Si₂CN₄ (silicon carbodiimide nitride) [Aea2], Cr_Si by HSE06 (remark: the carriers may be the host's own; a charge may not be stable; this method missed its lab check) → lower end of the stable charge-state range -2 e
Cs adatom on free-standing 1H-MoS₂ monolayer with a θ = 21.8° 5-7 tilt GB featuring S-S bonds by HSE06+rVV10 on r2SCAN+rVV10 geometries (remark: the same calculation in r2SCAN+rVV10 missed its lab check) → binding energy at the most stable site, relative to the free atom (positive = bound) 3.51 eV, E_TS − E_free atom for penetration through the sheet 6.26 eV, relative energy of the deepest site (zero: adatom on pristine sheet) -1.33 eV, energy change from an adatom on the pristine sheet to the transition state for crossing the sheet 8.44 eV
8-formula-unit CaTiO₃ perovskite supercell with 3 Nd substituted for Ca and 3 Al for Ti, one special quasirandom structure, stress-free, space group P1, pseudo-cubic axes ordered a ≤ b ≤ c by LDA (remark: the same calculation in PBEsol on the r2SCAN+rVV10 structure missed its lab check) → optical relative permittivity parallel to a 5.41, relative permittivity at optical frequencies for E ∥ b 5.50, ε_∞ (E ∥ c) 5.32
the gas-phase oxidative addition Ir(C2H4)(acac) + SiH2Cl2 → Ir(SiH2Cl)(C2H4)(acac)Cl, acac: acetylacetonate by ωB97X-D3(BJ) → molar reaction entropy Δ_rS at T = 298 K and p = 1 bar -182.6 J/(mol K), ΣZPE(products) − ΣZPE(reactants) 7.2 kJ mol⁻¹
non-crystalline Al₂SiO₅, one Ne atom, at one cell's bottleneck, in a ring of 4 Al, 2 Si and 6 O atoms, centred 1.43 Å from the nearest atom of the undisturbed glass, closest contact Ne to O 2.23 Å by PBE0-D3(BJ) on r2SCAN+rVV10 geometries (remark: not checked against measurements; a learned potential made the glass) → permeation activation energy E_P (maximum along the most favorable pathway through the glass, measured from the free gas) 1.96 eV
GaAs (gallium(III) arsenide), S_As-V_Ga, charge 0, spin 1, about Cs symmetry, nucleus: As with 4 Ga at 2.45 to 2.48 Å, 4.11 Å from the atom with the most spin, mean of 2 alike by DD-PBE0 on HSE06 geometries (remark: the ground state is unsure) → arsenic-75 quadrupolar coupling constant C_Q 14.0 MHz, spin density integrated over the atom's Voronoi cell 0.042 electrons
gaseous MoCl4(PMe3)2, name: tetrachlorobis(trimethylphosphine)molybdenum by binary-encounter-Bethe (BEB) theory on Hartree-Fock orbitals with an ωB97M-V threshold (remark: not checked against measurements; its ionization threshold is unsure) → total ionisation cross section σ_ion for 8 eV electrons 0.00457 Å², total ionisation cross section σ_ion for 10 eV electrons 0.467 Å², total ionisation cross section σ_ion for 12 eV electrons 1.62 Å²
CoSi (cobalt monosilicide) [P2₁3], random distribution of interstitial nitrogen, concentration of 6.2 per 100 lattice sites, magnetic moments initialized parallel, no lattice vibrations, isotropic average by PBEsol + Kubo-Greenwood (remark: not checked against measurements; unreliable and perhaps mostly an artifact, as the method gives even the perfect crystal a sizable resistivity; the host has few or slow carriers, so it may be off severalfold) → single-spin-channel residual resistivity ρ_0 (spin parallel to the initial magnetisation) 800 μΩ cm, residual electrical resistivity of the down-spin subband alone (initial moments taken as spin up) 800 μΩ cm